DFT results

Crystal & Space group & System & Theory & Remark & Result \\
\hline
amorphous multicomponent oxide with In, Ga and Zn cations in a mole ratio of 1:4:1 & - & O atom (of a hydroxyl; neighbours Ga at 1.97 Å (which has 5 O), Ga at 2.03 Å (5 O); H at 0.976 Å; 0.98 Å from the defect) at interstitial H (charge +1; as a hydroxyl; nearest metals Ga at 2.5 Å, Ga at 2.5 Å, Ga at 2.7 Å, Ga at 2.7 Å and Ga at 2.8 Å) & r2SCAN ΔSCF & a learned potential made the glass; without the cell's charged background, about 0.2 eV higher per unit of positive charge & E$_{B}$(O 1s) − ⟨E$_{B}$(O 1s, defect-free film)⟩ 1.54 eV \\
gas-phase reaction TiCl4(NMe3) → TiCl4 + NMe3 & - & - & a collision-limit estimate on PBE0-D3(BJ) & not checked against measurements; at the collision or kT/h limit & log₁₀ of the upper-bound high-pressure-limit rate coefficient in s⁻¹ at 400 °C 13.1 \\
1L-SnSe$_{2}$ on polar 1L-CuInP$_{2}$Se$_{6}$ & - & (√3×√3)R30° on (1×1), polar layer strained to fit, with SnSe$_{2}$ on its Cu-free face and its dipole pointing away from that face & rev-vdW-DF2 with spin-orbit coupling & not checked against measurements & VBM energy difference ΔE$_{VBM}$ (SnSe$_{2}$ minus polar layer) 0.087 eV; valence-band maximum (VBM) energy of SnSe$_{2}$ aligned to the vacuum beneath the polar layer -5.656 eV; energy of the SnSe$_{2}$ conduction band minimum minus that of the polar layer 0.150 eV; conduction band minimum of SnSe$_{2}$ relative to the vacuum level below the polar layer -4.949 eV \\
process SnCl$_{3}$(OAc)(g) + e⁻ → SnCl$_{2}$(OAc)(g) + Cl⁺(g) + 2e⁻ & - & - & B2GP-PLYP-D3(BJ)//ωB97X-D3(BJ) & not checked against measurements & 0 K thermochemical limit for the reaction 16.36 eV \\
the gas-phase reaction Mg(NEtMe)2 → MgH(NEtMe) + MeN=CHMe & - & - & transition-state theory on ωB97M-V//PBE0-D3(BJ) & not checked against measurements; the saddle lies below the separated products & log10(k∞/s⁻¹) at 200 °C -0.1; log10(k∞/s⁻¹) at 300 °C 2.3; log10(k∞/s⁻¹) at 400 °C 4.0 \\
gas-phase reaction InMe2(OtBu) → InMe(OtBu) + Me & - & - & a collision-limit estimate on CCSD(T)//PBE0-D3(BJ) & not checked against measurements & log₁₀ of the upper-bound high-pressure-limit rate coefficient in s⁻¹ at 200 °C -10.3; log₁₀ of the upper-bound high-pressure-limit rate coefficient in s⁻¹ at 300 °C -5.4; log₁₀ of the upper-bound high-pressure-limit rate coefficient in s⁻¹ at 400 °C -1.9 \\
clean monoclinic HfO$_{2}$($\bar{1}$11) surface & - & one impact of a neutral 25 eV H atom, normal incidence, impact parameters 0.80 Å to O (1.2 Å deep) and 1.59 Å to Hf (1.2 Å deep), slab at 0 K, depth measured from the topmost host atom, positive inward & r2SCAN molecular dynamics & one trajectory, not a mean & E$_{k}$(projectile) at t = 0.1 fs 25.05 eV; E$_{k}$(projectile) at t = 1 fs 25.10 eV; E$_{k}$(projectile) at t = 1.9 fs 25.12 eV; E$_{k}$(projectile) at t = 2.9 fs 24.91 eV; E$_{k}$(projectile) at t = 3.8 fs 23.97 eV; E$_{k}$(projectile) at t = 4.7 fs 21.05 eV \\
reaction TiCpCl2* + AlH(CH3)2Cl* → TiHCpCl2* + Al(CH3)2Cl* on Al-terminated Al3Ti(110) & - & - & r2SCAN+rVV10//rev-vdW-DF2 & the same calculation in rev-vdW-DF2 missed its lab check; may include the slab's own magnetism; a much lower path may exist & barrier height from the separately adsorbed reactants 1.48 eV \\
amorphous In-Ga-Zn oxide (In:Ga:Zn = 1:1:2) & - & In atom (neighbours O at 2.09, 2.11, 2.30 and 2.37 Å; nearest metal Zn at 3.02 Å; 1.94 Å from the defect) with the most spin in its sphere at an O vacancy holding one H (charge 0; as H on metal; the missing O was bonded to 2 In and 2 Zn; nearest metals In at 1.9 Å, Zn at 2.0 Å, Zn at 2.2 Å, In at 2.7 Å and Zn at 3.5 Å) & r2SCAN & not checked against measurements; a learned potential made the glass; this method's Ga and In couplings were 30 to 70% too small in two measured radicals; the isotropic part lacks core polarization; this form is never the stable one in HSE06 & isotropic hyperfine parameter a for In-115 5841 MHz; ¹¹⁵In hyperfine coupling tensor principal component (smallest in magnitude) 5730 MHz; A$_{mid}$(¹¹⁵In) (hyperfine principal value of intermediate magnitude) 5733 MHz; ¹¹⁵In hyperfine coupling tensor principal component (largest in magnitude) 6060 MHz \\
solid Cu4(C3F5O2)4 (C3F5O2 has SMILES O=C([O-])C(F)(F)C(F)(F)F) & - & P$\bar{1}$ molecular crystal, primitive cell of 2 formula units, disorder represented by an ordered model & rev-vdW-DF2 & the crystal's bond lengths may be wrong, to judge by measurements & mean r(Cu–O) 1.889 Å; mean bridged Cu-Cu distance 2.676 Å; mean Cu-Cu bond length 2.612 Å; shortest intermolecular fluorine–carbon contact distance 2.95 Å; shortest intermolecular fluorine–oxygen contact distance 2.79 Å; shortest intermolecular d(F···F) 2.76 Å \\
gaseous ZnMeI & - & name: iodo(methyl)zinc & B2GP-PLYP-D3(BJ)//ωB97X-D3(BJ) & - & vertical ionization potential 9.42 eV \\
gas-phase dissociative electron attachment e⁻ + AlMe2(iBu) → AlMe(iBu)⁻ + CH3 & - & - & B2GP-PLYP-D3(BJ)//ωB97X-D3(BJ) & not checked against measurements & 0 K thermochemical limit for the reaction 2.55 eV \\
gas-phase dissociative electron attachment e⁻ + MoO2Cl2(SMe2) → MoO2Cl(SMe2) + Cl⁻ & - & - & PBE0-D3(BJ)//ωB97X-D3(BJ) & not checked against measurements & 0 K thermochemical limit for the reaction -0.18 eV \\
cubic SiC (carborundum) & F$\bar{4}$3m, cubic & (111) intrinsic stacking fault, ε$_{∥}$ = −2% (biaxial, in-plane, tension positive) & PBEsol on r2SCAN geometries & - & −eΔφ across the fault, going toward the cation face (φ = electrostatic potential) 0.205 eV \\
single gas-phase pair of neutral Ru and Ir atoms & - & collision: head-on, energy: CM frame, electronic state: lowest found & scalar-relativistic Hartree-Fock & not checked against measurements; lacks spin-orbit coupling, which matters here & minimum internuclear distance at a collision energy of 3 eV 1.965 Å; minimum internuclear distance at a collision energy of 10 eV 1.681 Å; minimum internuclear distance at a collision energy of 30 eV 1.422 Å; minimum internuclear distance at a collision energy of 100 eV 1.179 Å \\
fluorine substituting for oxygen in amorphous indium gallium zinc oxide (In:Ga:Zn = 1:3:6) & - & mean value over the sites & HISS & a learned potential made the glass; not checked against measurements; some of its traps are shallow in r2SCAN, and may ionise in a larger cell & charge-state transition level (+/-) under the CBM -0.23 eV \\
monoclinic zirconium(IV) oxide & P2$_{1}$/c, monoclinic & oxygen-site carbon neighboring an oxygen vacancy defect ($\mathrm{C_{O}}$–$\mathrm{Vac_{O}}$), charge 0, on the O site with 3 Zr at 2.05 to 2.16 Å and the O site with 4 Zr at 2.15 to 2.27 Å, atom: C with 4 Zr at 2.09 to 2.26 Å and 1 O at 2.71 Å, part of the defect & r2SCAN & - & C Bader charge q (ground state) -1.87 e \\
interface-adjacent O vacancy for o-Hf$_{0.5}$Zr$_{0.5}$O$_{2}$(100) on a-SiO$_{2}$ & - & orthorhombic Hf$_{0.5}$Zr$_{0.5}$O$_{2}$ side, distance to interface 1 = 0.3 Å & HISS & one site in one model; a metastable level in HSE06; the same calculation in HSE06 missed its lab check & Fermi energy, from the orthorhombic Hf$_{0.5}$Zr$_{0.5}$O$_{2}$ VBM, at which charge states +2 and +1 are equally stable 5.31 eV; Fermi energy, from the orthorhombic Hf$_{0.5}$Zr$_{0.5}$O$_{2}$ VBM, at which charge states +1 and 0 are equally stable 3.77 eV \\
H_i in a-In-Zn-O (In:Zn = 5:1) & - & model 4 (174 atoms/cell) & HSE06 & a learned potential made the glass; not checked against measurements; the RPA puts such levels lower in energy; the trap may ionise in a larger cell & depth of the thermodynamic transition level ε(+1/-1) below the CBM, using the most stable site for each charge -0.77 eV \\
CHCHCHC* dissociation into CHCHC* and CH* on O-precovered Ru(0001) (11.8 O/nm²) & - & surface cell area 1.02 nm² & RPBE//rev-vdW-DF2 & - & intrinsic activation energy of the surface step, from the adsorbed reactant 1.07 eV; change in transition-state energy from the clean surface, with both energies relative to the gas 2.86 eV \\
quartz (silicon(IV) oxide) & P3$_{2}$21, trigonal & oxygen-site carbon neighboring oxygen-site nitrogen ($\mathrm{C_{O}}$–$\mathrm{N_{O}}$), charge +1, atom: C with 1 N at 1.33 Å and 2 Si at 1.94 to 1.96 Å, part of the defect & r2SCAN ΔSCF & such values missed their lab check & C 1s BE shift due to initial-state effects, relative to the C-on-Si defect at q = 0 -3.35 eV \\
one Bi atom on an unsupported 1H-MoS$_{2}$ monolayer in which a single Mo is replaced with Re & - & adsorption site, 81-atom periodic sheet & r2SCAN+rVV10 & the spin state depends on the k-mesh & highest occupied molecular orbital (HOMO) energy with respect to the vacuum on the atom's side of the sheet -4.50 eV; E$_{LUMO}$ − E$_{vac}$ (atom side) -4.30 eV \\
OsCp2 adsorbed on bare Cu(111) & - & coverage 1.14 per nm², intact & rev-vdW-DF2 & the same calculation in r2SCAN+rVV10 missed its lab check & electronic adsorption energy ΔE$_{ads}$, exothermic negative -0.56 eV \\
the second transition state in the aqueous cleavage of the In-O bond of In(OH)2(H2O)-OIn(OH)2(H2O) (a cluster model of In2O3) by oxalic acid & - & 3 further explicit waters, etchant at 1 mol/L, a path on which the metal first binds the new group; at this point: In-O forms & B3LYP-D4/C-PCM & - & d(In–O) for the bond to the leaving group 2.177 Å; imaginary frequency (absolute value) 37 1/cm; r(In–O, forming) 3.238 Å; angle θ between the incipient bond and the bond to the leaving group (LG) 77 deg \\
dissociation of Ta(CH$_{3}$CH(CH$_{2}$)CH$_{3}$)F$_{4}$* into Ta(CH$_{3}$C(CH$_{2}$)CH$_{3}$)F$_{4}$* and H* on Al-terminated Al$_{3}$Ta(110) & - & - & rev-vdW-DF2 & this method puts whole depositions too far uphill & ΔE of reaction with adsorbates at infinite separation 0.48 eV \\
wurtzite AlN & P63mc & interstitial O, charge +1, 1 unpaired electron, no free-carrier scattering, 1e20 defects/cm³, 300 K, relaxation-time approximation & r2SCAN + T-matrix and Boltzmann transport & this method missed its lab check on dopants that give free carriers; the defect's scattering is probably a little low; leaves out scattering by the defect's spin or reorientation & frequency up to which the spectral thermal conductivity integrates to 50% of κ$_{lat}$ 3.4 THz; MFP below which phonons contribute 50% of the lattice thermal conductivity 600 nm \\
amorphous multicomponent oxide with In, Ga and Zn cations in a mole ratio of 2:1:1 & - & Zn atom (bonded to 3 O and 1 H; to 4 O without the defect; 1.73 Å from the defect) at interstitial H (charge -1; as H on metal; nearest metals Zn at 1.6 Å, Zn at 1.7 Å, In at 2.6 Å, Ga at 2.9 Å and Zn at 3.2 Å) & r2SCAN & not checked against measurements; a learned potential made the glass; usually not the lowest form at this charge; includes a lasting rearrangement of the glass; without the cell's charged background, about 0.2 eV higher per unit of positive charge; with the core hole its sign may differ & initial-state ΔBE(Zn 1s) vs. the Zn mean in the defect-free film 0.61 eV; Zn 1s binding energy shift in the initial-state approximation, relative to the same atom without the defect 0.55 eV \\
bare Mo(110) & - & reaction [CH3S]* + Mo(CO)6 → [CH3S]Mo(CO)5* + CO at a full inhibitor layer of methanethiol (bound by MeSH → CH3S* + ½ H2; 7.8 per nm²), less one molecule per cell,, 1.54 nm² cell, gas at 10 Pa & transition-state theory on rev-vdW-DF2//r2SCAN+rVV10 & not checked against measurements; an upper limit; assumes that the by-product leaves freely; from a constrained structure, not a true saddle; the final products' energy is unknown; the top may be a constrained point on the way into the layer; with estimated vibrations & log10 of the net turnover frequency in s⁻¹ at 150 °C, neglecting competing reactions -12.1; log10 of the net turnover frequency in s⁻¹ at 250 °C, neglecting competing reactions -10.5; log10 of the net turnover frequency in s⁻¹ at 350 °C, neglecting competing reactions -9.3 \\
gaseous Zr(nBu)(NMe2)3 & - & - & PBE0-D3(BJ) & - & molecular dipole 1.47 D; energy of the highest-lying occupied molecular orbital -5.87 eV; calculated H-L gap 5.56 eV; ZPE 956.1 kJ mol⁻¹; standard absolute molar entropy, 298 K 648 J/(mol K); harmonic frequency of the mode with the highest IR intensity 2967 1/cm \\
hexagonal Mg$_{3}$Hg & P6$_{3}$/mmc, hexagonal & after r2SCAN structural relaxation & LAK + Boltzmann transport with a constant mean free path & the same calculation in r2SCAN missed its lab check & apparent carrier concentration from the magnitude of the mean Hall coefficient at 295 K 1.33 ×10²² cm⁻³; Hall mobility per nm of mean free path at 295 K 2.47 cm²/(V s) \\
amorphous phase of HfAl$_{2}$O$_{5}$ & - & reaction Al-O + NH3 → Al-NH2 + H-O of one molecule with one Al-O bond, one bond chosen for a low-lying TS, d(Al–O) = 1.8 Å, ∠Al–O–Al = 120° and 131° from this bond, 4 O on the attacked Al, 3 Al on the leaving O & PBE0-D3(BJ) on r2SCAN+rVV10 geometries & the same calculation in r2SCAN+rVV10 missed its lab check on reaction energies; a learned potential made the glass; other bonds change too; the search is unsure in glasses with a metal; includes a lasting rearrangement of the glass & ΔE$_{rxn}$ (vs. free molecule + empty glass, negative = favourable) -0.17 eV \\
HfO$_{2}$/SiO$_{2}$ gate stack on Si(110) & - & O atom (bonded to 2 Si at 1.64 Å with an angle of 129°; 3.0 Å from the defect's centre; 1.5 Å into the amorphous SiO2 from the Si/SiO2 interface at the channel's upper face) at a Si dangling bond (backed by three Si, a centre of the Pb family) (charge 0; spin moment 1 μB; 0.9 Å into the Si from the Si/SiO2 interface at the channel's upper face) in a stack & PBEsol ΔSCF on HSE06 geometries & atoms' shifts narrowly missed their lab check; one small model of the interface & initial-state contribution to the O 1s core-level shift relative to the same atom without the defect 0.22 eV; core-hole screening contribution to the O 1s shift with respect to the same atom in the absence of the defect -0.17 eV \\